According to r2SCAN+U, triclinic Cs2CuFe3F12 [#2] has a Cu–F nearest-neighbor distance of 1.89 Å, a Fe–F nearest-neighbor distance of 1.90 Å and a Cs–F nearest-neighbor distance of 3.06 Å.

According to r2SCAN, orthorhombic Y2Pd2Ge3 [#63] has a shortest Ge–Ge distance of 2.46 Å, a Pd–Ge nearest-neighbor distance of 2.53 Å and an Y–Ge nearest-neighbor distance of 2.99 Å.

At the r2SCAN+rVV10 level, monoclinic KAgY2Br8 [#10] shows an Y–Br nearest-neighbor distance of 2.74 Å, an Ag–Br nearest-neighbor distance of 2.80 Å and a K–Br nearest-neighbor distance of 3.09 Å.

According to r2SCAN+rVV10, tetragonal Gd2ZnSb4 [#115] has a Zn–Sb nearest-neighbor distance of 2.64 Å, a shortest Sb–Sb distance of 3.04 Å and a Gd–Sb nearest-neighbor distance of 3.19 Å.

According to r2SCAN+rVV10, monoclinic C4H14Cl2N2Pd [#14] has a N–H nearest-neighbor distance of 1.02 Å, a H–C nearest-neighbor distance of 1.09 Å, a N–Pd nearest-neighbor distance of 2.05 Å and a Pd–Cl nearest-neighbor distance of 2.32 Å.

At the r2SCAN level, La2FeIr2 [Immm] shows a Fe–Ir nearest-neighbor distance of 2.54 Å and a La–Ir nearest-neighbor distance of 3.07 Å.

At the r2SCAN level, monoclinic RhZn4Ga [#15] shows a shortest Zn–Zn distance of 2.49 Å and a Rh–Ga nearest-neighbor distance of 2.52 Å.

According to r2SCAN, rhombohedral AgSc(SeO4)2 [#148] has a Se–O nearest-neighbor distance of 1.62 Å, a Sc–O nearest-neighbor distance of 2.10 Å and an Ag–O nearest-neighbor distance of 2.91 Å.

According to r2SCAN+rVV10, hexagonal La2PtTe [#194] has a La–Pt nearest-neighbor distance of 2.97 Å and a La–Te nearest-neighbor distance of 3.34 Å.

According to r2SCAN, tetragonal HfTiMoRh [#99] has a Ti–Mo nearest-neighbor distance of 2.70 Å, a Ti–Rh nearest-neighbor distance of 2.77 Å and a Hf–Rh nearest-neighbor distance of 2.79 Å.

According to r2SCAN, tetragonal MnPd5Si [#123] has a Pd–Si nearest-neighbor distance of 2.43 Å and a Mn–Pd nearest-neighbor distance of 2.78 Å.

According to r2SCAN+U+rVV10, tetragonal Cs2MoI5Br [#107] has a Mo–Br nearest-neighbor distance of 2.63 Å, a Mo–I nearest-neighbor distance of 2.81 Å and a Cs–I nearest-neighbor distance of 3.87 Å.

At the r2SCAN level, rhombohedral Ca4Ag2ZnIn [#166] shows a Ca–Zn nearest-neighbor distance of 3.16 Å, a Ca–Ag nearest-neighbor distance of 3.18 Å and a Ca–In nearest-neighbor distance of 3.24 Å.

According to r2SCAN+U, AgNi2AsO6 [R3] has an As–O nearest-neighbor distance of 1.81 Å, a Ni–O nearest-neighbor distance of 1.98 Å and an Ag–O nearest-neighbor distance of 2.13 Å.

At the r2SCAN level, orthorhombic Mg3Pd4Pt3P2 [#65] shows a Pt–P nearest-neighbor distance of 2.27 Å, a Pd–P nearest-neighbor distance of 2.34 Å, a Mg–Pd nearest-neighbor distance of 2.75 Å and a Mg–Pt nearest-neighbor distance of 2.75 Å.

According to r2SCAN, Au8Zn2Al [C2/m] has an Au–Al nearest-neighbor distance of 2.60 Å and an Au–Zn nearest-neighbor distance of 2.64 Å.

According to r2SCAN+rVV10, W3MoTe4Se4 [P-6m2] has a Mo–Se nearest-neighbor distance of 2.55 Å, a W–Se nearest-neighbor distance of 2.56 Å and a W–Te nearest-neighbor distance of 2.70 Å.

At the r2SCAN level, hexagonal Zr2Ru12P7 [#174] shows a Ru–P nearest-neighbor distance of 2.22 Å and a Zr–P nearest-neighbor distance of 2.90 Å.

According to r2SCAN, tetragonal PaNpO6 [#139] has a Np–O nearest-neighbor distance of 1.92 Å and a Pa–O nearest-neighbor distance of 1.97 Å.

At the r2SCAN level, tetragonal Ti2CrRu [#123] shows a Ti–Ru nearest-neighbor distance of 2.65 Å and a Ti–Cr nearest-neighbor distance of 2.67 Å.

According to r2SCAN, orthorhombic La2GaGe3 [#25] has a Ga–Ge nearest-neighbor distance of 2.48 Å, a shortest Ge–Ge distance of 2.53 Å and a La–Ge nearest-neighbor distance of 3.27 Å.

According to r2SCAN, orthorhombic CrFeB3 [#63] has a shortest B–B distance of 1.70 Å, a Fe–B nearest-neighbor distance of 2.09 Å and a Cr–B nearest-neighbor distance of 2.27 Å.

According to r2SCAN+U, orthorhombic LiCd2MoF8 [#65] has a Li–F nearest-neighbor distance of 1.94 Å, a Mo–F nearest-neighbor distance of 2.07 Å and a Cd–F nearest-neighbor distance of 2.19 Å.

According to r2SCAN+rVV10, Ba4As2O [P21/m] has a Ba–O nearest-neighbor distance of 2.40 Å and a Ba–As nearest-neighbor distance of 3.22 Å.